Computed values

| compound | space group | system | functional | lattice thermal conductivity (a) [W/(m K)] | lattice thermal conductivity (b) [W/(m K)] | lattice thermal conductivity (c) [W/(m K)] |
|---|---|---|---|---|---|---|
| Ba2ZnSnS5 | Cmc21 | at 300 K | r²SCAN+rVV10 | 2.3 | 0.95 | 1.3 |